First-principles data

compound & symmetry & system & functional & remark & formation energy [eV] \\
\hline
tetragonal TiSnS4 & I-4 & neutral Va_Sn center, 30-atom host supercell, chemical potentials taken from the elemental phases & LDA & - & 2.07 \\
trigonal ordered GaP0.5Sb0.5 & P3m1 & neutral Va_Ga center (next to 1 P and 3 Sb), 36-atom host supercell, chemical potentials taken from the elemental phases & PET-OMat-S (machine-learned potential) & - & 1.51 \\
trigonal ordered SnS0.5SeTe0.5 & P3m1 & neutral Te_Se center (site 2 of 2), 24-atom host supercell, chemical potentials taken from the elemental phases & revPBE+D3(BJ) & doubtful: it includes the strain energy of another functional's geometry & 0.40 \\
stannite-type CuZn2GaS4 & - & neutral Va_S center, 32-atom host supercell, chemical potentials taken from the elemental phases & PET-OMAD-S (machine-learned potential) & - & 3.14 \\
rhombohedral Ti2Al5 & R-3m & neutral Va_Al center (site 3 of 3), in the titanium-rich limit, using a cell of 28 atoms & PBEsol & - & 0.79 \\
delta′-NbN & P6_3/mmc & neutral Va_Nb center, in the niobium-rich limit, using a cell of 36 atoms & PBEsol & - & 2.36 \\
hexagonal ordered W0.5Mo0.5Te2 & P-6m2 & neutral Va_Te center (next to 3 W), 24-atom host supercell, chemical potentials taken from the elemental phases & LDA & doubtful: it includes the strain energy of another functional's geometry & 3.43 \\
cubic Li3Pb & Fm-3m & neutral Va_Pb center, in the lead-rich limit, using a cell of 32 atoms & PBE & - & 1.44 \\
PtCuAl4 & R-3m & neutral Al vacancy (10-fold site), 24-atom cell, from the pure elements & r²SCAN & doubtful & 2.31 \\
monoclinic ordered Ge0.2Si0.8 & Cm & neutral Va_Ge center (site 2 of 2), in the silicon-rich limit, using a cell of 30 atoms & PET-MAD-S 1.6 (machine-learned potential) & - & 4.00 \\
monoclinic ordered Bi2Se1.5Te1.5 & Cm & neutral Va_Te center (site 1 of 3), 30-atom host supercell, chemical potentials taken from the elemental phases & LDA & doubtful: it includes the strain energy of another functional's geometry & 1.65 \\
tetragonal Ti4Nb3Al9 & P4/mmm & neutral Va_Nb center (site 1 of 2), 32-atom host supercell, chemical potentials taken from the elemental phases & SevenNet-0 (machine-learned potential) & - & 1.40 \\